Computed values

| crystal | space group | theory | mean hole mass within the layers in HSE06 [mₑ] |
|---|---|---|---|
| Nb2AsS10 | P21212 | HSE06 | 2.00 |